DFT results

rev-vdW-DF2 predicts that magnesium incorporated substitutionally at one lattice site 5.2 Å into ferromagnetic nickel from its (100) surface has a Δz of Mg from the topmost clean-surface atoms (positive outward) of -5.16 Å, a shift of Mg from its lattice site of 0.03 Å, a shortest d(Mg–Ni) of 2.50 Å, a QTAIM charge of Mg of 1.50 e, a change in slab magnetic moment of -1.9 Bohr magnetons and a maximum relaxation distance of any host atom of 0.08 Å.
PBEsol on HSE06 geometries predicts that a pair made of a boron-on-silicon substitution and a boron-on-silicon substitution (BSi–BSi) in HfO₄Si [I4₁/amd, tetragonal] (charge -1, spin 1/2, about C1 symmetry, nucleus: O with 1 B at 1.50 Å and 2 Hf at 2.08 to 2.22 Å, 2.86 Å from the atom with the most spin) (remark: this charge is never the stable one) has an isotropic hyperfine interaction with the oxygen-17 nucleus of -3.43 MHz, a ¹⁷O dipolar hyperfine coupling T (A∥ = a_iso + 2T) of -10.6 MHz, a ¹⁷O quadrupolar coupling constant CQ of -3.06 MHz and a local spin population from Voronoi analysis of 0.067 electrons.
LAK on r2SCAN geometries predicts that an O atom (bonded to 1 Ga and 2 Zn; 2.90 Å from the defect) at interstitial H (charge -1; as H on metal; nearest metals Ga at 1.6 Å, Zn at 2.9 Å, Zn at 3.1 Å, Ga at 3.2 Å and Zn at 3.4 Å) in Ga-Zn-O in the amorphous phase (Ga:Zn at. ratio 1:2) (remark: such values missed their lab check; a learned potential made the glass; usually not the lowest form at this charge) has a NQCC C_Q for ¹⁷O of 5.01 MHz.
DD-RSH-CAM predicts that a rhodium-on-zirconium substitution (RhZr) in HfO₄Zr [P-1, triclinic] (an ordered alloy) has an emission linewidth at room temperature for electron capture by the 0 charge state of 0.65 eV.
HSE06 hybrid DFT gives an As dangling bond backed by one each of As, Ga and In, with an O atom added, near the interface of Al₂O₃ on As-terminated In₀.₅Ga₀.₅As(001) (0.9 Å into the In0.5Ga0.5As from interface 1, the upper As-terminated (001) face of In0.5Ga0.5As against Al2O3) (remark: one site in one model; the passivant doesn't stay bonded at the defect; the defect moves or rebonds away from this site) a total spin magnetisation in charge state -2 of 1 Bohr magnetons, a nearest-neighbor distance of the O atom, to Al, charge state -2 of 1.776 Å, an intrinsic atomic orbital charge, O atom, q = -2 of -0.91 e and a Hirshfeld spin moment of the As atom carrying the most spin, charge state -2 of 0.57 Bohr magnetons.
optB86b-vdW on r2SCAN geometries predicts that a germanium-on-molybdenum substitution (GeMo) in Mo₃Si [Pm-3n, cubic] (rich limits set by the pure elements or spontaneous vacancies, ignoring other compounds) (remark: not checked against measurements) has a solution energy of Ge under Mo-rich conditions, relative to bulk Ge of 1.98 eV and a solution energy of Ge under Si-rich conditions, relative to bulk Ge of 1.57 eV.
RPBE on r2SCAN geometries gives Cd migration by the vacancy mechanism in RhSi [Pnma] (on Si's site, paired with a vacancy of Si, axes b < a < c) (remark: not checked against measurements) an impurity–vacancy binding energy (positive if attractive) of 0.47 eV.
HSE06 hybrid DFT predicts that a pair made of a boron-on-gallium substitution and a scandium-on-gallium substitution (BGa–ScGa) in GaN (charge +1, spin 1/2, about Cs symmetry, nucleus: Ga with 4 N at 1.92 to 1.94 Å, 1.94 Å from the atom with the most spin, mean of 2 alike) (remark: the isotropic part lacks core polarization) has a Fermi contact term for ⁶⁹Ga of -103 MHz and an axial hyperfine coupling constant b of ⁶⁹Ga (with A∥ = a + 2b) of -0.95 MHz.
Experiment gives GaP (zincblende, F-43m) a defect level above the valence band of 0.203 eV (for Si, acceptor). HSE06 hybrid DFT predicts that Si on P's site in zinc-blende GaP [F-43m] (in its lowest form at each charge) (remark: not checked against measurements) has a trap level Et − Ev (0/-) of 0.17 eV, a linear pressure coefficient of ε(0/-1) − E_VBM of -3 meV/GPa and a linear pressure coefficient of E_CBM − ε(0/-1) of -17 meV/GPa.
PBE0-D3(BJ)//ωB97X-D3(BJ) gives the gas-phase ligand exchange Rh(EtCp)(cod) + AlH3 → RhH(cod) + AlH2(EtCp) (cod: 1,5-cyclooctadiene) (remark: not checked against measurements; one step's saddle wasn't found in DFT) an enthalpy of the singlet transition state for step 1 of 2 relative to the separated reactants at 298 K of 4.2 kJ mol⁻¹.
HSE06 hybrid DFT predicts that As on Se's site in MgZnSe2 [P-4m2] (an ordered alloy) (remark: a charge may not be stable; the host's gap may be too narrow; not checked against measurements) has a trap level Et − Ev (4+/3+) of 0.08 eV, a trap depth Ec − Et (4+/3+) of 2.86 eV, a trap level Et − Ev (3+/+) of 0.26 eV and a trap depth Ec − Et (3+/+) of 2.69 eV.
transition-state theory on RPBE//r2SCAN+rVV10 predicts that the etch step (*O)SiF3 + HF(g) + NH3(g) → *OH + NH3(g) + SiF4(g) (HF breaking the last Si-O back bond, with NH3 as the proton's relay) on low-cristobalite SiO₂(101) carrying 4.9 single silanol (≡Si–OH) sites per nm² (1.63 nm² cell) (remark: r2SCAN+rVV10 missed its lab check on barriers; a barrierless path may exist; a higher saddle may lie on the way; a lower path may exist; a proton is already shared or passed in the adsorbed state; the products lie above the transition state; the saddle covers only a later part of the step; this method's largest rise lies between other states) has a log10 of the rate constant in s⁻¹ for reaction from the adsorbed state at 25 °C of 6.9, a log10 of the rate constant in s⁻¹ for reaction from the adsorbed state at 250 °C of 9.9 and a log10 of the rate constant in s⁻¹ for reaction from the adsorbed state at 600 °C of 11.5.
DFT (PBEsol) gives a substitutional zinc atom (ZnC) in C [Fd-3m, cubic] (neutral, 2 unpaired electrons) (remark: rough, as its spin state depends on the k-points) a dNN(Zn–C) of 1.76 Å, a bond-stretching force constant k between Zn and its nearest C neighbor of 26.3 eV/Å², a Zn–C distance (2nd to 4th nearest C atoms) of 1.81 Å and a Zn–C stretching force constant for the 2nd to 4th nearest C atoms of 17.8 eV/Å².
rev-vdW-DF2 gives the band of the Ge-Si stretch of SiH3 bonded to Ge (mixed with the motion of the slab's own bonds; one mode per cell) at the reacting site after the step SiH3CH3(g) → SiH3* + CH3* (at the two atoms of one dimer (bare Si and bare Ge)) on Si(001)-(2×1) slab with the remaining surface sites passivated by hydrogen (2.4 nm² cell) (remark: the product may have lower forms) a d_avg of the bonds involved in the stretching mode of 2.386 Å.
PBEsol ΔSCF on r2SCAN+rVV10 geometries gives a surface As atom (bonded to 3 Ga, and to Sn of the adsorbate; 0.4 Å below the adsorbate-free surface's top heavy atom) beside intact adsorbed Sn(NMe2)4 on clean (110)-oriented GaAs surface (coverage 0.74 per nm²) (remark: its lab check passed, but had no case like this; partly dissociated, with a bond stretched by over 18%; its calibration, in a metal, may not carry over) an As 3d5/2 BE (vs. E_vac of the adsorbate-free surface, one-point calibration to experiment) of 45.70 eV.
harmonic transition-state theory on optB88-vdW//rev-vdW-DF2 predicts that the reaction Rh(EtCp)* + H* → Rh* + EtCpH* on Rh(100) (EtCpH: 1-ethylcyclopentadiene) (remark: the same calculation in rev-vdW-DF2 missed its lab check on barriers; the path may rise further; only an estimate, as no saddle converged) has a log₁₀(k1/s⁻¹), forward step, per site with θ = 1 for each adsorbed reactant, T = 200 °C of -9.1, a log₁₀(k1/s⁻¹), forward step, per site with θ = 1 for each adsorbed reactant, T = 300 °C of -5.6, a log₁₀(k1/s⁻¹), forward step, per site with θ = 1 for each adsorbed reactant, T = 400 °C of -3.1 and a log10 of the site-normalized backward rate constant in s⁻¹ at unit coverages, 300 °C of 0.0.
harmonic transition-state theory on r2SCAN+rVV10//rev-vdW-DF2 predicts that the reaction N2H4* → 2 NH2* on Ir(111) precovered with 3.1 acac per nm² (1.61 nm² cell, acac: acetylacetonate) (remark: the same calculation in rev-vdW-DF2 missed its lab check on clean surfaces' barriers; the layer has a lower arrangement that the search missed; the search may have missed a lower arrangement of the layer; any barrier to entering the layer is left out) has a log10 of the reactive sticking coefficient at 300 °C, neglecting site blocking by the layer of 0.0.
r2SCAN+rVV10 gives a surface O atom (bonded to 2 Ga, and to Ti of the adsorbate; 1.8 Å below the adsorbate-free surface's top heavy atom) beside the adsorbed product of the step O-H* + TiCl4 → O-TiCl3* + HCl on (010)-oriented β-Ga₂O₃ with a hydroxylated surface (terminal OH: 5.8 × 10¹⁴ cm⁻², bridging OH: 5.8 × 10¹⁴ cm⁻²) (coverage 0.73 per nm²) (remark: the product may have lower forms) a minimum bond distance r_min(O–Ga) of 1.86 Å, a distance from O to its farthest bonded Ga neighbor of 1.97 Å and a d(O–Ti_ads) of 1.88 Å.
HSE06 on r2SCAN+rVV10 geometries predicts that substitutionally Br-doped HfS₂ (P-3m1, 5.56% of S sites, 1.7×10²¹ cm⁻³) (bulk layered crystal, periodic array of neutral dopants, at the undoped r2SCAN+rVV10 lattice, no spin-orbit coupling) (remark: this method missed its lab check) has an electron optical mass (pristine host, rigid-band model, same carrier concentration) of 0.681 m_0 and a rigid-band unscreened plasma energy of the pristine host at equal electron density of 1.83 eV.
transition-state theory on RPBE with r2SCAN+rVV10's prefactor gives a single bismuth atom on the (111) face of aluminum (remark: the same calculation in r2SCAN+rVV10 missed its lab check on barriers) a site-to-site jump frequency per path along the easiest direction at 25 °C of 1.3e+09 s⁻¹, a site-to-site jump frequency per path along the easiest direction at 100 °C of 5.2e+09 s⁻¹, a site-to-site jump frequency per path along the easiest direction at 250 °C of 2.6e+10 s⁻¹ and a site-to-site jump frequency per path along the easiest direction at 400 °C of 6.3e+10 s⁻¹.
RPBE-D3(0) on r2SCAN+rVV10 geometries gives one Cl atom on free-standing graphene with a divacancy whose 4 rim atoms each carry one H (remark: r2SCAN+rVV10 missed the one such barrier measured; partly strain, at r2SCAN+rVV10's lattice constant) a relative energy ΔE at the permeation TS (vs. free atom) of 2.43 eV, a transition-state energy for crossing the sheet vs. ½ Cl₂ of 3.73 eV and a relative energy of the penetration transition state, pristine-sheet adatom reference of 3.42 eV.
r2SCAN meta-GGA gives an O atom (neighbours In at 2.09 Å (which has 6 O), In at 2.09 Å (6 O), In at 2.11 Å (5 O); 3.87 Å from the defect) at an O vacancy holding one H (charge -1; as H on metal; the missing O was bonded to 3 In; nearest metals In at 1.7 Å, In at 1.9 Å, In at 2.2 Å, In at 3.3 Å and In at 3.7 Å) in amorphous In2O3 (remark: such values missed their lab check; a learned potential made the glass; the structure isn't a minimum in HSE06; it may ionize in a larger cell; metals trap two of the electrons, and in HSE06 such forms are almost never as stable as charge +1; the sign means little, as η is near 1) a NQCC C_Q for ¹⁷O of -1.58 MHz and a η (EFG) of 0.98.
r2SCAN on HSE06 geometries gives Pd on Hf's site in monoclinic HfO2 [P21/c] (charge -1, spin 1/2, about C1 symmetry, nucleus: Hf with 7 O at 1.99 to 2.30 Å, 3.92 Å from the atom with the most spin) (remark: hardly checked against measurements for such a metal; the isotropic part lacks core polarization) a ¹⁷⁷Hf isotropic hyperfine parameter a_iso of 8.47 MHz and an axial part (A∥ − A_iso)/2 of the ¹⁷⁷Hf hyperfine tensor of 1.10 MHz.
HSE06 hybrid DFT predicts that a pair made of a gallium-on-magnesium substitution and a scandium-on-magnesium substitution (GaMg–ScMg) in MgO (charge +1, spin 1/2, about C2v symmetry, nucleus: Ga with 4 O at 2.02 to 2.17 Å, part of the defect and with the most spin) (remark: this charge is never the stable one) has a CQ(⁶⁹Ga) of -9.12 MHz, a quadrupole asymmetry parameter of 0.51, a local spin population from Voronoi analysis of 0.408 electrons, a s-projected spin magnetization within the atom's PAW sphere of 0.366 electrons, a Np↑ − Np↓ in the atom's PAW sphere of 0.039 electrons and an integrated d spin density inside the atomic PAW sphere of -0.003 electrons.